{"formula": "Ba3Mg4Ge4", "sg": "I4/mmm", "xc": "r2SCAN with spin-orbit coupling", "inversion energy by r2SCAN (negative if inverted) [eV]": -0.39}
{"formula": "NaBaBi", "sg": "P6_3/mmc", "xc": "r2SCAN with spin-orbit coupling", "inversion energy by r2SCAN (negative if inverted) [eV]": -0.42}
{"formula": "Na2PtH4", "sg": "I4/mmm", "xc": "r2SCAN with spin-orbit coupling", "inversion energy by r2SCAN (negative if inverted) [eV]": 2.27}
{"formula": "Na2AgSb", "sg": "R3m", "xc": "r2SCAN with spin-orbit coupling", "inversion energy by r2SCAN (negative if inverted) [eV]": -0.03}
{"formula": "RhTeCl", "sg": "Pmmn", "xc": "r2SCAN with spin-orbit coupling", "inversion energy by r2SCAN (negative if inverted) [eV]": 0.24}
{"formula": "Li2NiAt6", "sg": "P-31m", "xc": "r2SCAN with spin-orbit coupling", "inversion energy by r2SCAN (negative if inverted) [eV]": -0.34}
{"formula": "In3SbSe2", "sg": "P3m1", "xc": "r2SCAN with spin-orbit coupling", "inversion energy by r2SCAN (negative if inverted) [eV]": -0.36}
{"formula": "Bi2PoTe2", "sg": "R-3m", "xc": "r2SCAN with spin-orbit coupling", "inversion energy by r2SCAN (negative if inverted) [eV]": -0.43}